{"compound": "orthorhombic MnCsO4", "system": "point defect Fe(Mn), 1-in-4 replacement", "method": "vdW-DF2", "calculated gap between the highest occupied and lowest unoccupied levels [eV]": 0.000}
{"compound": "VNbTi2O8", "space_group": "Immm", "method": "r²SCAN0", "calculated gap between the highest occupied and lowest unoccupied levels [eV]": 3.377, "maximum spin magnetic moment on a single atom [Bohr magnetons]": 1.647}
{"compound": "Sn2Ni2BaO7", "space_group": "I4/mmm", "system": "point defect N(O) (6-fold site), 1-in-14 replacement", "method": "PBE0", "remark": "not the ground state", "calculated gap between the highest occupied and lowest unoccupied levels [eV]": 0.000, "total spin moment per cell [Bohr magnetons]": 7, "maximum spin magnetic moment on a single atom [Bohr magnetons]": 1.696}
{"compound": "SnSi7", "space_group": "P2/m", "system": "point defect As(Si) (site 5 of 7), 1-in-28 replacement", "method": "HSE06", "calculated gap between the highest occupied and lowest unoccupied levels [eV]": 0.000}